Computed values

According to MS-B86bl, VGaO3 (space group R-3) has a largest local magnetic moment (spin contribution) of 1.851 Bohr magnetons. At the r²SCAN level, MgBeSe2 (space group I-42d) shows a unit cell dimension a of 5.640 Å, a c-axis lattice parameter of 10.72 Å, a crystallographic density Dx of 3.725 g cm⁻³ and a mean NN distance of 2.336 Å. At the r2SCAN+rVV10 level, RbHI2 (space group C2/c) shows a computed VBM–CBM gap of 4.28 eV. At the PET-OMAD-S (machine-learned potential) level, LuCu4Ga (space group Cmmm) shows a bulk modulus B0 of 112 GPa.